Simulation summary

Q: What does r2SCAN give for AgCa<sub>8</sub>Sr<sub>23</sub>O<sub>32</sub> [P4/mmm]?
A: The total magnetic moment per atom is 0.02 μB/atom.

Task: estimate the r2SCAN+rVV10 result for Bi<sub>2</sub>O<sub>6</sub>S [Pnma].
Answer: total magnetic moment per atom 0.00 μB/atom

Task: estimate the r2SCAN result for HfF<sub>4</sub> [C2/c].
Answer: total magnetic moment per atom 0.00 μB/atom

Task: estimate the r2SCAN result for Ti35V [P-6m2].
Answer: total magnetic moment per atom 0.00 μB/atom

Task: estimate the r2SCAN+rVV10 result for Pt(CH<sub>5</sub>N)<sub>2</sub>(C<sub>5</sub>H<sub>6</sub>ON<sub>3</sub>)<sub>2</sub>·4H<sub>2</sub>O [P-1].
Answer: total magnetic moment per atom 0.00 μB/atom

Task: estimate the r2SCAN+rVV10 result for OsBa<sub>3</sub>N<sub>3</sub> [P6<sub>3</sub>/m].
Answer: total magnetic moment per atom 0.00 μB/atom

Q: What does r2SCANh give for Al<sub>7</sub>In<sub>24</sub>SbN<sub>32</sub> [P1]?
A: The total magnetic moment per atom is 0.00 μB/atom.

Q: What does HSE06 give for TaCaO<sub>2</sub>N [Pna2<sub>1</sub>]?
A: The total magnetic moment per atom is 0.00 μB/atom.

Q: What does r2SCAN give for Zr6CO [R32]?
A: The total magnetic moment per atom is 0.00 μB/atom.

Task: estimate the r2SCAN+rVV10 result for RuSn<sub>15</sub>Te<sub>16</sub> [R3m].
Answer: total magnetic moment per atom 0.00 μB/atom

Q: What does r2SCAN+rVV10 give for In<sub>32</sub>P<sub>31</sub>O [P-43m]?
A: The total magnetic moment per atom is 0.00 μB/atom.

Q: What does r2SCAN give for BiGdO<sub>3</sub> [R-3]?
A: The total magnetic moment per atom is 0.00 μB/atom.

Q: What does r2SCAN give for La3Ni3Ga [Cmcm]?
A: The total magnetic moment per atom is 0.00 μB/atom.

Q: What does r2SCAN give for Pb5V3O12F [P63/m]?
A: The total magnetic moment per atom is 0.00 μB/atom.

Q: What does r2SCAN give for olivine-type Mg<sub>2</sub>GeS<sub>4</sub>?
A: The total magnetic moment per atom is 0.00 μB/atom.

Q: What does HSE06 give for langasite-type NbFe<sub>3</sub>Sr<sub>3</sub>Si<sub>2</sub>O<sub>14</sub> (remark: the magnetic order is undecided)?
A: The total magnetic moment per atom is 0.22 μB/atom.